Formula  Symmetry  Functional  Remark  Result
Ba$_2$SiS$_4$ (barium thiosilicate)  Ama2  DFT-r2SCAN  -  hole effective mass (harmonic mean over directions) 1.305 m_0
ZrGeO$_4$ (zirconium germanate)  C2/m  DFT-r2SCAN  -  hole effective mass (harmonic mean over directions) 2.462 m_0
NaMg$_2$Cd$_2$P$_3$  R$\bar{3}$m  DFT-r2SCAN  -  hole effective mass (harmonic mean over directions) 0.198 m_0
Mg$_2$LaAgF$_8$  I4/mmm  TASK  -  hole effective mass (harmonic mean over directions) 8.365 m_0
Sc2FeRuIn2  Amm2  r²SCAN+rVV10  doubtful: the gap is so narrow that the bands may be inverted  hole effective mass (harmonic mean over directions) 0.350 m_0
MgH$_2$CdO$_2$Cl$_2$  P3m1  DFT (LDA)  -  hole effective mass (harmonic mean over directions) 1.151 m_0
Cd$_2$In$_2$O$_5$  R3m  SCAN+rVV10  -  hole effective mass (harmonic mean over directions) 1.938 m_0
PbMnBr$_2$I$_2$  C2/m  HSE06+D3(BJ)  doubtful  hole effective mass (harmonic mean over directions) 0.535 m_0
Pb$_2$TiSnO$_6$  P4mm  DFT-PBEsol  -  hole effective mass (harmonic mean over directions) 0.652 m_0
Na$_2$SrCdCl$_6$  Fm$\bar{3}$m  DFT-r2SCAN  doubtful  hole effective mass (harmonic mean over directions) 1.945 m_0
TiAuAl  F$\bar{4}$3m  WC  doubtful  hole effective mass (harmonic mean over directions) 1.861 m_0
La3Au3Bi2SbH3  R3  DFT-PBEsol  doubtful: the gap is so narrow that the bands may be inverted  hole effective mass (harmonic mean over directions) 0.124 m_0
NaTlCaS$_2$  C2/m  DFT-PBEsol  -  hole effective mass (harmonic mean over directions) 0.766 m_0; isotropic shear modulus μ (Hill approximation) 8.46 GPa; Hill-averaged Young's modulus 23.65 GPa; VRH Poisson's ratio 0.398; longitudinal sound velocity v$_l$ (polycrystalline) 3.369 km/s
BaCa$_2$Br$_6$  P$\bar{3}$1m  TASK  -  hole effective mass (harmonic mean over directions) 3.250 m_0
LiLa2CuO2Te2  P-4m2  r²SCAN+D4  -  hole effective mass (harmonic mean over directions) 0.522 m_0
KHSe  R3m  DFT-PBEsol  -  hole effective mass (harmonic mean over directions) 0.750 m_0; elastic stiffness coefficient c$_{11}$ 24.70 GPa; elastic stiffness coefficient c$_{12}$ 14.42 GPa; elastic stiffness coefficient c$_{13}$ 9.27 GPa; elastic stiffness coefficient c$_{33}$ 18.18 GPa
GaAlTeS  P3m1  DFT (LDA)  doubtful  hole effective mass (harmonic mean over directions) 0.244 m_0
HfNb$_3$S$_6$  R$\bar{3}$  DFT-r2SCAN  doubtful  hole effective mass (harmonic mean over directions) 6.540 m_0
Lu$_2$PdZnO$_6$  R$\bar{3}$  DFT-r2SCAN  -  hole effective mass (harmonic mean over directions) 1.647 m_0; frequency of the highest optical mode at Γ in the computed cell 633.9 cm⁻¹
Na4Be4AsP3  I4mm  DFT-PBEsol  -  hole effective mass (harmonic mean over directions) 0.339 m_0; isotropic shear modulus μ (Hill approximation) 36.49 GPa; Hill-averaged Young's modulus 88.43 GPa; frequency of the highest optical mode at Γ in the computed cell 580.1 cm⁻¹; ΔE$_{mix}$ vs. P4/nmm NaBeP and P4/nmm NaBeAs 1.755 meV/atom; VRH Poisson's ratio 0.212
Ca$_2$MgS$_3$  P$\bar{3}$m1  DFT-PBEsol  -  hole effective mass (harmonic mean over directions) 0.499 m_0; isotropic shear modulus μ (Hill approximation) 42.46 GPa; Hill-averaged Young's modulus 105.1 GPa; elastic stiffness coefficient c$_{11}$ 119.1 GPa; elastic stiffness coefficient c$_{12}$ 38.65 GPa
BaSr$_4$N$_2$Te$_2$  C2/m  DFT-r2SCAN  doubtful  hole effective mass (harmonic mean over directions) 1.890 m_0
Li$_2$ScTlS$_2$Se$_2$  P1  DFT-r2SCAN  doubtful  hole effective mass (harmonic mean over directions) 1.203 m_0
PbB$_2$ZrSO$_5$  P1  DFT (LDA)  -  hole effective mass (harmonic mean over directions) 1.117 m_0; ΔE$_{mix}$ vs. R$\bar{3}$ PbB$_2$ZrO$_6$ and R$\bar{3}$ PbB$_2$ZrS$_6$ 3.313 meV/atom
RbKCa$_2$As$_2$  P4mm  DFT-HSE06  doubtful  hole effective mass (harmonic mean over directions) 1.212 m_0
ScIn$_2$N$_3$  Imm2  TASK  -  hole effective mass (harmonic mean over directions) 1.072 m_0
CsRbK$_2$Zn$_2$O$_4$  Amm2  AM05  doubtful  hole effective mass (harmonic mean over directions) 1.625 m_0
Mg$_4$Zn$_2$GeO$_8$  I4/mmm  DFT-PBEsol  doubtful  hole effective mass (harmonic mean over directions) 0.963 m_0
PbCd3TeSSe2  Cm, #8  WC  doubtful  hole effective mass (harmonic mean over directions) 0.707 m_0
LiHf2N3  P-3m1  DFT (LDA)  -  hole effective mass (harmonic mean over directions) 0.738 m_0
CsYCdBr$_6$  P312  r²SCAN+SOC  doubtful  hole effective mass (harmonic mean over directions) 2.149 m_0
Sb2S2Te  R3m  rVV10  doubtful  hole effective mass (harmonic mean over directions) 0.259 m_0